Simulation summary

LaAl2 (P63/mmc) | DFT (r2SCAN) | nearest-neighbour Al–Al distance: 2.81 Å | nearest-neighbour bond length d(La–Al): 3.34 Å
RbMg$_2$Cd$_2$Sb$_3$ (Pmmm, #47) | r2SCAN+rVV10 | nearest-neighbour bond length d(Cd–Sb): 2.83 Å | nearest-neighbour bond length d(Mg–Sb): 2.86 Å | nearest-neighbour bond length d(Rb–Sb): 3.94 Å
CaYAl$_3$O$_7$ (Cmm2, #35) | DFT (r2SCAN) | nearest-neighbour bond length d(Al–O): 1.72 Å | nearest-neighbour bond length d(Y–O): 2.30 Å | nearest-neighbour bond length d(Ca–O): 2.40 Å
ThCoGa (P$\bar{6}$2m, #189) | DFT (r2SCAN) | nearest-neighbour bond length d(Co–Ga): 2.55 Å | nearest-neighbour bond length d(Th–Co): 2.88 Å
FrRa2Nb3O10 (P4/mmm) | DFT (r2SCAN) | nearest-neighbour bond length d(Nb–O): 1.75 Å | nearest-neighbour bond length d(Ra–O): 2.84 Å | nearest-neighbour bond length d(Fr–O): 3.25 Å
ZrTi2Ni9 (R3m) | DFT (r2SCAN) | nearest-neighbour Ni–Ni distance: 2.44 Å | nearest-neighbour bond length d(Ti–Ni): 2.54 Å | nearest-neighbour bond length d(Zr–Ni): 2.56 Å
V2O3F3 (P1) | r2SCAN+U | nearest-neighbour bond length d(V–O): 1.60 Å | nearest-neighbour bond length d(V–F): 1.90 Å
CsMnSe$_2$ (Immm, #71) | r2SCAN+rVV10 | nearest-neighbour bond length d(Mn–Se): 2.40 Å | nearest-neighbour bond length d(Cs–Se): 3.61 Å
HfNb2In (P4/mmm) | DFT (r2SCAN) | nearest-neighbour bond length d(Hf–In): 2.90 Å | nearest-neighbour Nb–Nb distance: 2.90 Å
RbYCu$_2$Sb$_2$ (P$\bar{3}$m1, #164) | r2SCAN+rVV10 | nearest-neighbour bond length d(Cu–Sb): 2.56 Å | nearest-neighbour bond length d(Y–Cu): 3.06 Å | nearest-neighbour bond length d(Rb–Sb): 3.72 Å
In3Sn4Te8 (C2/m) | r2SCAN+rVV10 | nearest-neighbour bond length d(In–Te): 3.05 Å | nearest-neighbour bond length d(Sn–Te): 3.07 Å
YbGa$_6$ (P4/nbm, #125) | DFT (r2SCAN) | nearest-neighbour Ga–Ga distance: 2.41 Å | nearest-neighbour bond length d(Yb–Ga): 3.21 Å
K$_5$TlBr$_6$ (C2/m, #12) | r2SCAN+rVV10 | nearest-neighbour bond length d(K–Br): 3.25 Å | nearest-neighbour bond length d(Tl–Br): 3.31 Å
NbRuPt$_2$ (P4/mmm, #123) | DFT (r2SCAN) | nearest-neighbour bond length d(Nb–Ru): 2.73 Å | nearest-neighbour Pt–Pt distance: 2.73 Å
Hf5In2C3 (R-3m) | DFT (r2SCAN) | nearest-neighbour bond length d(Hf–C): 2.23 Å | nearest-neighbour bond length d(Hf–In): 3.13 Å
YScCSe (P6$_3$mc, #186) | DFT (r2SCAN) | nearest-neighbour bond length d(Sc–C): 2.43 Å | nearest-neighbour bond length d(Y–C): 2.49 Å | nearest-neighbour bond length d(Sc–Se): 2.78 Å
ScPt3In2 (Cmmm) | DFT (r2SCAN) | nearest-neighbour bond length d(Pt–In): 2.80 Å | nearest-neighbour bond length d(Sc–Pt): 2.80 Å
barium manganese indium sulfide (Ba2MnInS5) (Cmc21, no. 36) | r2SCAN+rVV10 | nearest-neighbour bond length d(Mn–S): 2.22 Å | nearest-neighbour bond length d(In–S): 2.48 Å | nearest-neighbour bond length d(Ba–S): 3.11 Å
CuAl2-type FeSn$_2$ | DFT (r2SCAN) | nearest-neighbour Fe–Fe distance: 2.66 Å | nearest-neighbour bond length d(Fe–Sn): 2.81 Å
VW$_2$Ir$_9$ (P4/mmm, #123) | DFT (r2SCAN) | nearest-neighbour bond length d(W–Ir): 2.69 Å | nearest-neighbour Ir–Ir distance: 2.72 Å | nearest-neighbour bond length d(V–Ir): 2.72 Å
YMnO3 (P21/m) | r2SCAN+U | nearest-neighbour bond length d(Mn–O): 1.89 Å | nearest-neighbour bond length d(Y–O): 2.27 Å
ordered Sr0.5Ca0.5Y2S4 (#160) | r2SCAN+rVV10 | nearest-neighbour bond length d(Y–S): 2.61 Å | nearest-neighbour bond length d(Ca–S): 2.67 Å | nearest-neighbour bond length d(Sr–S): 2.89 Å
Pt$_2$SnSb (Pmma, #51) | DFT (r2SCAN) | nearest-neighbour Pt–Pt distance: 2.75 Å | nearest-neighbour bond length d(Pt–Sb): 2.75 Å | nearest-neighbour bond length d(Pt–Sn): 2.76 Å
BaCu2Ge2 (P4/nmm) | DFT (r2SCAN) | nearest-neighbour bond length d(Cu–Ge): 2.51 Å | nearest-neighbour bond length d(Ba–Ge): 3.38 Å